{"compound": "rutile-type tantalum dioxide", "method": "r²SCAN, for the best-conducting or the mean polarisation", "lowest plasmon energy ħω_p (highest-conductivity or averaged polarization) [eV]": 3.40}
{"compound": "HgTaS2", "space_group": "Pbcm, no. 57", "method": "r²SCAN+rVV10, for the best-conducting or the mean polarisation", "lowest plasmon energy ħω_p (highest-conductivity or averaged polarization) [eV]": 1.60}
{"compound": "calcium nickel nitride", "space_group": "P4/mmm, no. 123", "system": "wavelength: 633, thickness: 10", "method": "PBEsol, for the best-conducting or the mean polarisation", "lowest plasmon energy ħω_p (highest-conductivity or averaged polarization) [eV]": 8.06}
{"compound": "Y2IrBr2", "space_group": "P63/mmc, no. 194", "method": "r²SCAN, for the best-conducting or the mean polarisation", "lowest plasmon energy ħω_p (highest-conductivity or averaged polarization) [eV]": 0.85}
{"compound": "BaTl6", "space_group": "R-3, no. 148", "method": "r²SCAN, for the best-conducting or the mean polarisation", "lowest plasmon energy ħω_p (highest-conductivity or averaged polarization) [eV]": 9.84}
{"compound": "ScZr3S6", "space_group": "C2/m", "method": "r²SCAN, for the best-conducting or the mean polarisation", "remark": "above a zero of ε1 at 1.86 eV that is too damped to count", "lowest plasmon energy ħω_p (highest-conductivity or averaged polarization) [eV]": 19.95}
{"compound": "CaIn4Sn3", "space_group": "P4/mmm", "system": "wavelength: 532, thickness: 10", "method": "PBE, for the best-conducting or the mean polarisation", "lowest plasmon energy ħω_p (highest-conductivity or averaged polarization) [eV]": 11.60}
{"compound": "URe3C", "space_group": "Pm-3m", "method": "r²SCAN, for the best-conducting or the mean polarisation", "remark": "above a zero of ε1 at 0.54 eV that is too damped to count", "lowest plasmon energy ħω_p (highest-conductivity or averaged polarization) [eV]": 22.00}
{"compound": "MgPd2Al2", "space_group": "P-3m1, no. 164", "method": "r²SCAN, for the best-conducting or the mean polarisation", "lowest plasmon energy ħω_p (highest-conductivity or averaged polarization) [eV]": 15.78}
{"compound": "TiReTc", "space_group": "P-3m1, no. 164", "method": "r²SCAN, for the best-conducting or the mean polarisation", "remark": "above a zero of ε1 at 0.65 eV that is too damped to count", "lowest plasmon energy ħω_p (highest-conductivity or averaged polarization) [eV]": 10.91}
{"compound": "CaYNi2As2", "space_group": "P63/mmc, no. 194", "method": "r²SCAN, for the best-conducting or the mean polarisation", "lowest plasmon energy ħω_p (highest-conductivity or averaged polarization) [eV]": 15.19}
{"compound": "BaMo3N6", "space_group": "P6322, no. 182", "method": "r²SCAN, for the best-conducting or the mean polarisation", "lowest plasmon energy ħω_p (highest-conductivity or averaged polarization) [eV]": 1.28}
{"compound": "Li2ZnGe3", "space_group": "Pmn21, no. 31", "method": "r²SCAN, for the best-conducting or the mean polarisation", "remark": "above a zero of ε1 at 0.55 eV that is too damped to count", "lowest plasmon energy ħω_p (highest-conductivity or averaged polarization) [eV]": 15.34}
{"compound": "ZrCrB4", "space_group": "Cmmm, no. 65", "system": "wavelength: 633, thickness: 10", "method": "r²SCAN, for the best-conducting or the mean polarisation", "lowest plasmon energy ħω_p (highest-conductivity or averaged polarization) [eV]": 22.69}
{"compound": "Th2Pb", "space_group": "I4/mcm, no. 140", "system": "wavelength: 633, thickness: 10", "method": "r²SCAN, for the best-conducting or the mean polarisation", "lowest plasmon energy ħω_p (highest-conductivity or averaged polarization) [eV]": 12.75}
{"compound": "Zr2S", "space_group": "P63/mmc, no. 194", "method": "r²SCAN+rVV10, for the best-conducting or the mean polarisation", "remark": "above a zero of ε1 at 0.52 eV that is too damped to count", "lowest plasmon energy ħω_p (highest-conductivity or averaged polarization) [eV]": 19.24}
{"compound": "Cs2Ag3BH4", "space_group": "R3m, no. 160", "method": "r²SCAN+rVV10, for the best-conducting or the mean polarisation", "lowest plasmon energy ħω_p (highest-conductivity or averaged polarization) [eV]": 1.11}
{"compound": "TaSe4", "space_group": "Cccm, no. 66", "method": "r²SCAN, for the best-conducting or the mean polarisation", "lowest plasmon energy ħω_p (highest-conductivity or averaged polarization) [eV]": 1.23}
{"compound": "ZrNbSb", "space_group": "I4/mmm, no. 139", "method": "r²SCAN, for the best-conducting or the mean polarisation", "lowest plasmon energy ħω_p (highest-conductivity or averaged polarization) [eV]": 18.47}
{"compound": "Rb3Cl2", "space_group": "R-3m, no. 166", "system": "wavelength: 532, thickness: 10", "method": "r²SCAN, for the best-conducting or the mean polarisation", "lowest plasmon energy ħω_p (highest-conductivity or averaged polarization) [eV]": 1.60, "interband onset energy (interband ε₂ = 1, best-conducting or average polarisation) [eV]": 6.89}
{"compound": "ThCr2Si2-type SrPd2Sb2", "method": "r²SCAN, for the best-conducting or the mean polarisation", "lowest plasmon energy ħω_p (highest-conductivity or averaged polarization) [eV]": 11.99}
{"compound": "YNiSi", "space_group": "I41md, no. 109", "method": "r²SCAN, for the best-conducting or the mean polarisation", "remark": "above a zero of ε1 at 2.97 eV that is too damped to count", "lowest plasmon energy ħω_p (highest-conductivity or averaged polarization) [eV]": 15.37}
{"compound": "SrMg2Au", "space_group": "Cmcm, no. 63", "method": "r²SCAN, for the best-conducting or the mean polarisation", "lowest plasmon energy ħω_p (highest-conductivity or averaged polarization) [eV]": 8.71}
{"compound": "Na7CdBC57", "space_group": "P1, no. 1", "system": "wavelength: 633, thickness: 10", "method": "PBEsol, for the best-conducting or the mean polarisation", "lowest plasmon energy ħω_p (highest-conductivity or averaged polarization) [eV]": 2.03}